DFT results

HSE predicts that Ag4Zn5Al (P4/mmm) has a theoretical band gap of 0.0 eV.
r2SCAN+SOC gives the (100) facet of LaPtGa3 intermetallic (I4mm) (slab thickness = 8.7 Å) a theoretical band gap of 0.0 eV.
HSE predicts that BaSr3Mg2Si4O14 (Cm) has a theoretical band gap of 6.3 eV.
HSE gives Mg2Y2Cu intermetallic (Ibam) a theoretical band gap of 0.0 eV.
GGA-PBEsol gives AuZn2Ga (P4/mmm) a theoretical band gap of 0.0 eV.
GGA-PBEsol gives the (010) facet of Ca2GaSi (calcium gallium silicide) (Amm2) (slab thickness = 6.6 Å) a theoretical band gap of 0.0 eV.
GGA-PBEsol gives CrB-type MnB(100) surface (slab thickness = 4.4 Å) a theoretical band gap of 0.0 eV. When bulk MnB (Pnma) is measured, the band gap is 0 eV (a metal, no gap).
r²SCAN predicts that the (001) surface of Ba5Sb4 (Cmce) (9.0 Å film) has a theoretical band gap of 1.3 eV.
HSEsol predicts that a (110)-oriented film of LaCN2F (ca. 13 Å thick, in the ordered crystal's own setting, outermost F sites occupied by H) has a theoretical band gap of 3.9 eV.
HSE gives a (100)-oriented film of Ti2In5 intermetallic (about 10 Å thick, with gallium in place of the outermost indium) a theoretical band gap of 0.0 eV.
r2SCAN+SOC predicts that the (101) surface of La3W2N6 (I4/mmm) (3.9 Å film) has a theoretical band gap of 0.0 eV.
HSE predicts that the (001) facet of ZrTa8Nb2 intermetallic (C2/m) (slab thickness = 7.1 Å) has a theoretical band gap of 0.0 eV.